dolomite-type SrSn(BO3)2 in R-3 by r2SCAN, without spin-orbit coupling, over all directions → effective mass of electrons 0.66 m0
BaHo2O4 in Pnma by HSE06 with spin-orbit coupling where it matters, over all directions (remark: without spin-orbit coupling) → effective mass of electrons 0.61 m0
MgO3Zr in R3c, No. 161 by HSE06 with spin-orbit coupling where it matters, over all directions → effective mass of electrons 1.99 m0
NdO9P3 in C2221, No. 20 by HSE06 with spin-orbit coupling where it matters, over all directions (remark: without spin-orbit coupling) → effective mass of electrons 0.63 m0
BaCdO2 in Pnma, No. 62 by HSE06 with spin-orbit coupling where it matters, over all directions → effective mass of electrons 0.34 m0
MgSe3Zn2 in Cc, No. 9 by r2SCAN → effective mass of electrons 0.17 m0
cubic O3PbTi by r2SCAN, without spin-orbit coupling, over all directions → effective mass of electrons 0.76 m0
Br2CsHgNO3 in P63/mmc, No. 194 by r2SCAN+rVV10 → effective mass of electrons 1.16 m0
BaBiKO6W in F-43m, No. 216 by r2SCAN+rVV10 → effective mass of electrons 1.08 m0
GeInNaSe4 in I-4, No. 82 by r2SCAN+rVV10, without spin-orbit coupling, over all directions → effective mass of electrons 0.29 m0
ordered Hg0.25Cd0.75O in Pmn21, No. 31 by HSE06 with spin-orbit coupling where it matters, over all directions → effective mass of electrons 0.13 m0
NPr3Se3 in Pnma, No. 62 by r2SCAN+rVV10 → effective mass of electrons 0.53 m0